DFT results

α-cristobalite SiO2(101) surface with 4.9 single silanol groups/nm², reaction O-W(NtBu)2(NMe2)* + N2H4 → O-W(NtBu)2(NHNH2)* + HNMe2 (co-reactant's ligand exchange; following O-H* + W(NtBu)2(NMe2)2 → O-W(NtBu)2(NMe2)* + HNMe2; the grafted W is bonded to one O of the surface), 1.63 nm² cell by transition-state theory on HSE06-D3(BJ)//r2SCAN+rVV10 (remark: r2SCAN+rVV10 missed its lab check on barriers; a higher saddle may lie on the way; a lower path may exist) => lg(r/s⁻¹) per vacant site for reaction from the gas phase at 100 °C and 1 Torr -5.0, lg(r/s⁻¹) per vacant site for reaction from the gas phase at 200 °C and 1 Torr -3.7, lg(r/s⁻¹) per vacant site for reaction from the gas phase at 300 °C and 1 Torr -2.8, lg(r/s⁻¹) per vacant site for reaction from the gas phase at 400 °C and 1 Torr -2.1, log10 surface reaction rate constant (s⁻¹, from the adsorbed state, 100 °C) -2.6, log10 surface reaction rate constant (s⁻¹, from the adsorbed state, 200 °C) 0.8
Ge(100)-(2×1):I with one I per dimer atom, etch step (*Ge)2(*GeI)GeI + HI(g) → (*Ge)2GeI2 + *GeHI (HI breaking the Ge-Ge dimer bond), 1.28 nm² cell by transition-state theory on r2SCAN+rVV10 (remark: this method missed its lab check on barriers) => log10 of the rate of passage through the TS in s⁻¹ per free site from the gas-phase reactant at 1 Torr and 25 °C -33.2, log10 of the rate of passage through the TS in s⁻¹ per free site from the gas-phase reactant at 1 Torr and 250 °C -17.7, log10 of the rate of passage through the TS in s⁻¹ per free site from the gas-phase reactant at 1 Torr and 600 °C -9.3, log10 of the elementary-step rate constant in s⁻¹ from the adsorbed state at T = 25 °C -26.9, log10 of the elementary-step rate constant in s⁻¹ from the adsorbed state at T = 250 °C -10.2